When monolayer WS$_{2}$ sandwiched between two MoS$_{2}$ monolayers with the bottom-to-top stacking sequence AbA CaC AcA (stacking listed bottom to top, anions in uppercase, layers strained to a common in-plane lattice constant) is calculated with DFT (LDA) (remark: not checked against measurements), the a-axis lattice constant is 3.124 Å, the change in electrostatic potential from the bottom vacuum to the top vacuum is 82.3 mV and the out-of-plane 2D polarisation (positive upwards) is 0.729 pC/m.
We ran ωB97M-V//ωB97X-D3(BJ) on gaseous Ir(C5Me5)(cod) (name: (1,5-cyclooctadiene)(pentamethylcyclopentadienyl)iridium) and found that its C 2p character of the vertically ionized orbital is 74 %, its Ir 5d character of the vertically ionized orbital is 13 %, its H 1s character of the vertically ionized orbital is 9 % and its rms radius of the hole orbital for vertical ionization is 2.4 Å.